Cu₃Ta (P4/mmm, no. 123) by PBEsol → enthalpy of formation 0.08 eV/atom
NbCuZn (P-6m2) by PET-MAD-S 1.6 (machine-learned potential) → enthalpy of formation -0.04 eV/atom